With r2SCAN, we obtain for ZrFe4Au (F-43m, no. 216) (-1% biaxial strain parallel to (001)) a lowest optical phonon at the zone centre (negative if imaginary) of 115.1 cm⁻¹.
With HSE12s, we obtain for La2InGa3Al4 (Amm2) (-0.8% uniaxial strain along [001]) a volume of 21.4 Å³/atom.
Calculations on Sr2PtAl (R3m, no. 160) with PBEsol yield a formation energy of -0.62 eV/atom.
With MACE-MPA-0 (machine-learned potential), we obtain for Ti6TaMoGe4 (C2/m, no. 12) a bulk modulus of 153 GPa.
Calculations on PbSi3 (C2/m) with PBEsol yield a density of states within about 0.4 eV of the Fermi level of 0.164 states/eV per atom.
With r2SCAN, we obtain for CdI2-type ZrTe2 (ε = +3% along [11-20], all other strain components zero) a density of states within about 0.2 eV of the Fermi level of 0.182 states/eV per atom and a mean Fermi velocity of 3.479 10⁵ m/s.
Calculations on Hf5Si (R32, no. 155) with r2SCAN+D3(BJ)-ATM yield a volume of 20.4 Å³/atom.
Calculations on Sn5GeSi3C (Cm, no. 8) (-4.5% biaxial strain parallel to (001)) with r2SCAN yield a volume of 23.6 Å³/atom.
With rev-vdW-DF2, we obtain for chalcopyrite CdGeAs2 (I-42d, no. 122) (at a pressure of 2 GPa) a volume of 25.6 Å³/atom.
Calculations on Ta5Hg (P4/mmm) (on the lattice of Zr5Hg) with LDA yield a density of states within about 0.2 eV of the Fermi level of 1.187 states/eV per atom.
Calculations on Tl3SCl (C2/m, no. 12) with rVV10 (remark: without LO-TO splitting) yield a highest zone-center phonon frequency of 189 cm-1.
Calculations on Y2O2Te (I4/mmm, no. 139) with GLLB-SC yield a calculated smallest direct gap of 3.537 eV.
With HSE06, we obtain for HgCPN (P21/m) (remark: doubtful: it includes the strain energy of another functional's geometry) a formation energy of 0.32 eV/atom.
With r2SCAN+SOC, we obtain for B2 RuAl (-3.6% axial strain in the [001] direction) a density of states within about 0.2 eV of the Fermi level of 0.719 states/eV per atom, a mean Fermi velocity of 5.931 10⁵ m/s, a Drude plasma energy (mean over directions) of 7.977 eV, a Drude plasma energy (in the basal plane) of 7.899 eV, a Drude plasma energy (along c) of 8.132 eV and a resistivity times mean free path, ρλ (mean over directions) of 5.684 10⁻¹⁶ Ω m².
With r2SCAN, we obtain for Ba3Zn3SbAs2H3 (R3) a mean electron effective mass of 0.19 m_e.
Calculations on 4H-ZnS (P63mc) (+4.5% shear strain between [1-100] and [11-20]) with MACE-MPA-0+D3(BJ) (machine-learned potential) yield an energy relative to the unstrained cell of 3.590 meV/atom and a shear stress of 1.314 GPa.
Calculations on CuAgSn2N2O2 (Pm, no. 6) (at the lattice parameters of CuAgGe2N2O2) with TASK (remark: doubtful: so small a gap may close between the k-points) yield a calculated band gap of 0.10 eV.
Calculations on CdGa4P4Se (R3m, no. 160) with r2SCAN yield a density of 4.559 g/cm³, a mean distance to the nearest neighbour of 2.391 Å, a lattice constant a of 3.906 Å, a lattice constant c of 49.15 Å and a mean distance from the P site to its 4 nearest neighbours of 2.384 Å.
With AM05, we obtain for FePb (Cmmm, no. 65) a net magnetic moment of 1.19 μB/atom.
Calculations on ordered MgSe0.5Te0.5 (P-4m2, no. 115) with MS-PBEl yield a volume of 30.6 Å³/atom.
Calculations on CrRu2Ga (Fm-3m, no. 225) with SevenNet-l3i5 (machine-learned potential) yield a lowest optical phonon at the zone centre (negative if imaginary) of 135.7 cm⁻¹.
Calculations on YSc2InN4 (P4mm, no. 99) with PBEsol yield an elastic Debye temperature of 643.0 K.
With r2SCAN, we obtain for AgGa (R-3m, no. 166) a density of states within about 0.2 eV of the Fermi level of 0.328 states/eV per atom, a mean Fermi velocity of 11.40 10⁵ m/s, a Drude plasma energy (mean over directions) of 9.385 eV, a Drude plasma energy (in the basal plane) of 10.06 eV, a Drude plasma energy (along c) of 7.861 eV and a resistivity times mean free path, ρλ (mean over directions) of 7.551 10⁻¹⁶ Ω m².
With PBEsol, we obtain for Al3TiRh4 (P4/mmm, no. 123) (at the lattice parameters of Mg3TiRh4) (remark: without LO-TO splitting) a highest zone-center phonon frequency of 333 cm-1.
Calculations on Co4Ni4AsP3 (I4mm, no. 107) (at a pressure of 2.5 GPa) with r2SCAN-L yield a density of states within about 0.4 eV of the Fermi level of 0.386 states/eV per atom.
With rVV10, we obtain for LaYMo2N6 (Amm2, no. 38) (remark: doubtful: it includes the strain energy of another functional's geometry) a formation energy of -1.02 eV/atom.
With PBEsol, we obtain for BaAl2AuZn (I4mm, no. 107) an elastic constant C33 of 85.97 GPa, an elastic constant C44 of 43.61 GPa, a Drude plasma energy (mean over directions) of 4.896 eV, a Drude plasma energy (in the basal plane) of 5.163 eV, a Drude plasma energy (along c) of 4.312 eV and a resistivity times mean free path, ρλ (mean over directions) of 13.41 10⁻¹⁶ Ω m².
Calculations on InGaAl2P2Sb2 (P2, no. 3) (+1.2% biaxial strain parallel to (001)) with HSE06 (remark: without LO-TO splitting) yield a highest zone-center phonon frequency of 375 cm-1.
Calculations on MoPt2-type VPt2 (+1% biaxial strain parallel to (001)) with MEAM (force field) yield an energy relative to the unstrained cell of 3.608 meV/atom and a mean in-plane stress, positive in tension of 4.039 GPa.
With SOGGA, we obtain for Mg7In (Fm-3m) (remark: without LO-TO splitting) a highest zone-center phonon frequency of 263 cm-1.
Calculations on Nb5Ag (Cmmm, no. 65) with r2SCAN yield a longest distance from Nb to its first shell of neighbours of 3.374 Å.
With HSE06, we obtain for Sr3Be3Sb2AsH3 (R3) a mean electron effective mass of 0.47 m_e.